Computed values

CoRuV6 (Pm-3), ε = +1% along [001], all other strain components zero by r2SCAN -> electronic DOS in a window of about ±0.2 eV centered on the Fermi energy 0.778 states/eV per atom, ΔE vs. the undeformed cell 1.587 meV per atom, uniaxial stress σ (positive in tension) 4.125 GPa
Sn2Ni3Co3 (R3m) by r2SCAN -> a 4.185 Å, lattice constant c 20.59 Å, crystallographic density Dx 9.412 g/cm^3, avg. NN distance rNN 2.530 Å
GaV (Cmcm) by AM05 -> electronic DOS in a window of about ±0.2 eV centered on the Fermi energy 0.595 states/eV per atom, average electron speed at the Fermi level 2.880 10⁵ m/s
Mn2BaO8 (P-3m1) by PET-OMat-S+D3(BJ) (machine-learned potential) -> volume 17.3 Å^3/atom
TiPbAs2O8 (C2/m) by TASK -> threshold energy for strong absorption (10 per micrometer) 4.044 eV, R at 589 nm 10.41 %, index of refraction at 589 nm 1.953, imaginary refractive index (589 nm) 0.000, index of refraction at 193 nm 2.060, imaginary refractive index (193 nm) 0.519
Lu2CN2O2 (P6_3/mmc), in the In2CN2O2 lattice by PBEsol -> elastic constant C13 114.2 GPa, elastic constant C33 287.6 GPa, elastic constant C44 5.58 GPa, Hill-averaged Poisson ratio 0.425
Mg6Ba5 (P-6m2) by SCAN+rVV10 -> E_form -0.05 eV per atom
ScSi (Pnma) by HSE06 -> E_form -0.89 eV per atom
Zn4IrMn (C2/m) by HSE06 -> E_form -0.25 eV per atom
Sc2TaPO8 (Cmmm), at 6 GPa by r2SCAN -> volume 10.4 Å^3/atom
Pd2Cu13 (P-1), -1.5% biaxial strain in the (001) plane by MEAM (force field) -> ΔE vs. the undeformed cell 3.025 meV per atom, average in-plane stress (tensile positive) -2.767 GPa
HgCuAgGeSe4 (Aem2) by mBEEF (remark: doubtful: it includes the strain energy of another functional's geometry) -> E_form -0.18 eV per atom
TlIn3Pt4 (Fmmm) by PET-OMAD-S (machine-learned potential) (remark: doubtful: it relaxed to a cell whose proportions differ from the given one's by over 8%) -> bulk elastic modulus 138 GPa
CO2-III (Cmce), external pressure of 8 GPa by rev-vdW-DF2 -> CBM effective mass 1.17 m_0
ZnCd5S2Te4 (Cm), under biaxial strain of -1.5% in the (001) plane by MN15 -> computed direct band gap 2.322 eV
Ta2PtSiGe (I4/m) by r2SCAN -> electronic DOS in a window of about ±0.4 eV centered on the Fermi energy 0.480 states/eV per atom
C4H3As3 (Pc) by HSE06+D3 -> computed E_gap 2.84 eV
SOCl2 (P2_1/m) by HSE06+D3(BJ) -> computed E_gap 4.61 eV
Hg2Zn3SeTe4 (R3m) by SevenNet-0 (machine-learned potential) -> bulk elastic modulus 40 GPa
NiCr5Te8 (P2/m), under biaxial strain of -1% in the (001) plane by PBEsol -> a 6.677 Å, unit cell dimension b 3.853 Å, lattice constant c 11.86 Å, crystallographic density Dx 7.291 g/cm^3, avg. NN distance rNN 2.656 Å, minimum distance from Ni to its nearest neighbors 2.634 Å
Zn2SnMgO4 (P2/m) by r2SCAN -> volume 11.7 Å^3/atom
Pt5MnSb (P4/mmm) by MACE-MPA-0 (machine-learned potential) (remark: without LO-TO splitting) -> highest phonon wavenumber at q = 0 (without LO–TO splitting) 203 cm-1
RhIrMn3Se8 (Cm), external pressure of 1 GPa by r2SCAN (remark: not the ground state) -> electronic DOS in a window of about ±0.4 eV centered on the Fermi energy 0.277 states/eV per atom, DOS spin polarization near EF 65.97 %, maximum site-projected spin moment 4.254 μ_B
SnPt2Ca5 (I4/mcm), in the Sr5Pt2Sn lattice by WC -> computed E_gap 0.00 eV